A surface Cu atom (bonded to 9 Cu, and to Al of the adsorbate; level with the adsorbate-free surface's top heavy atom; one of 2 alike) beside intact adsorbed AlMe2(OiPr) on bare Cu(111) (coverage 0.67 per nm²) was studied in RPBE ΔSCF on r2SCAN+rVV10 geometries (remark: its lab check passed, but had no case like this), where its Cu 2p3/2 binding energy (referenced to the Fermi level, calibrated to one measured line) equals 932.73 eV and its Cu 2p3/2 relative binding energy (substrate line set to zero) equals -0.08 eV.